Calculated properties

| crystal | symmetry | functional | remark | result |
|---|---|---|---|---|
| DyErCu₂O₂Se₂ | P4mm, tetragonal | HSE06 | 4f levels left out | calculated bandgap energy 2.37 eV |
| FePdSi | P4/nmm | r2SCAN | - | main component Vzz of the EFG tensor at Fe 3.89 ×10²¹ V/m²; (Vxx − Vyy)/Vzz at the Fe site 0.00; main component Vzz of the EFG tensor at Pd -5.65 ×10²¹ V/m²; (Vxx − Vyy)/Vzz at the Pd site 0.00; magnitude of CQ(Pd) 90.2 MHz; highest nuclear quadrupole resonance frequency of palladium 27.0 MHz |